{"formula": "Ag-Cu compound Ag9Cu", "sg": "C2/m", "xc": "PET-OMat-S (machine-learned potential)", "lowest zone-center optical phonon frequency (negative if imaginary) [1/cm]": 50.96}
{"formula": "D024 ZrPd3", "xc": "PBEsol", "lowest zone-center optical phonon frequency (negative if imaginary) [1/cm]": 76.71}
{"formula": "BaTiTe3 (barium titanium telluride)", "sg": "P3m1", "xc": "SevenNet-l3i5 (machine-learned potential)", "lowest zone-center optical phonon frequency (negative if imaginary) [1/cm]": 54.84}
{"formula": "YAgCuSn", "sg": "F-43m", "xc": "PBEsol", "lowest zone-center optical phonon frequency (negative if imaginary) [1/cm]": 98.92, "reflectivity R(λ = 589 nm) [%]": 61.98, "refractive index at 589 nm": 3.122, "extinction coefficient at 589 nm": 3.981, "refractive index at 193 nm": 0.998, "extinction coefficient at 193 nm": 2.086}
{"formula": "Fe-Rh-Ni compound FeRhNi2", "sg": "P4/mmm", "xc": "PET-OMat-S (machine-learned potential)", "lowest zone-center optical phonon frequency (negative if imaginary) [1/cm]": 161.8}
{"formula": "TiCrC (titanium chromium carbide)", "sg": "R3m", "xc": "SevenNet-l3i5 (machine-learned potential)", "lowest zone-center optical phonon frequency (negative if imaginary) [1/cm]": 161.2}
{"formula": "MoIr5Si4", "sg": "P4/mmm", "xc": "MACE-MPA-0 (machine-learned potential)", "lowest zone-center optical phonon frequency (negative if imaginary) [1/cm]": -55.69}
{"formula": "Lu2Pt5Si2 (lutetium platinum silicide)", "sg": "P4/mmm", "xc": "PBEsol", "lowest zone-center optical phonon frequency (negative if imaginary) [1/cm]": 71.40}
{"formula": "Pt-Li compound Pt5Li4", "sg": "I4/mmm", "xc": "PET-OMat-S (machine-learned potential)", "lowest zone-center optical phonon frequency (negative if imaginary) [1/cm]": 72.85}
{"formula": "PtCuPTe2", "sg": "Cmc21", "xc": "MACE-MPA-0 (machine-learned potential)", "lowest zone-center optical phonon frequency (negative if imaginary) [1/cm]": 50.19}
{"formula": "ordered PdIrSi0.75Ge0.25", "sg": "I4mm", "xc": "PBEsol", "lowest zone-center optical phonon frequency (negative if imaginary) [1/cm]": -47.01}
{"formula": "Zn3SnSeTe3", "sg": "R3m", "xc": "MACE-MPA-0 (machine-learned potential)", "lowest zone-center optical phonon frequency (negative if imaginary) [1/cm]": -28.64}
{"formula": "Ta-V-Fe compound Ta2VFe3", "sg": "R-3m", "xc": "LDA", "remark": "doubtful", "lowest zone-center optical phonon frequency (negative if imaginary) [1/cm]": 113.3}
{"formula": "C18H10Se4", "sg": "P-1", "xc": "rVV10", "lowest zone-center optical phonon frequency (negative if imaginary) [1/cm]": 35.74}
{"formula": "CaHgAs (calcium mercury arsenide)", "sg": "C2/m", "xc": "PBEsol+D3", "lowest zone-center optical phonon frequency (negative if imaginary) [1/cm]": 54.21}
{"formula": "SnGe2SSe2", "sg": "P3m1", "xc": "PET-MAD-S 1.6 (machine-learned potential)", "remark": "doubtful: it relaxed to a cell whose proportions differ from the given one's by over 8%", "lowest zone-center optical phonon frequency (negative if imaginary) [1/cm]": 30.32}
{"formula": "PuIr3B2 (plutonium iridium boride)", "sg": "P6/mmm", "case": "(0001) in-plane biaxial strain of +0.8%", "xc": "r²SCAN", "remark": "doubtful", "lowest zone-center optical phonon frequency (negative if imaginary) [1/cm]": 79.62}
{"formula": "CBr2Se4", "sg": "Pna21", "xc": "rVV10", "lowest zone-center optical phonon frequency (negative if imaginary) [1/cm]": 16.35}
{"formula": "NbV2Sb", "sg": "Ama2", "xc": "PBEsol", "lowest zone-center optical phonon frequency (negative if imaginary) [1/cm]": 110.5}
{"formula": "Ag2In4BiSbS4", "sg": "C222", "xc": "PBEsol", "lowest zone-center optical phonon frequency (negative if imaginary) [1/cm]": 23.20}
{"formula": "Ti-Pt-Al compound TiPt2Al", "sg": "P4/mmm", "xc": "PBEsol", "lowest zone-center optical phonon frequency (negative if imaginary) [1/cm]": 79.16}
{"formula": "TiNb5Ga2C2 (titanium niobium gallium carbide)", "sg": "Amm2", "xc": "PBEsol", "lowest zone-center optical phonon frequency (negative if imaginary) [1/cm]": 123.2}
{"formula": "C26H18Se2", "sg": "P-1", "xc": "rVV10", "remark": "doubtful: the cell isn't fully relaxed", "lowest zone-center optical phonon frequency (negative if imaginary) [1/cm]": 29.65}
{"formula": "U-Hf compound U2Hf", "sg": "P6/mmm", "xc": "LDA+SOC", "lowest zone-center optical phonon frequency (negative if imaginary) [1/cm]": 101.8}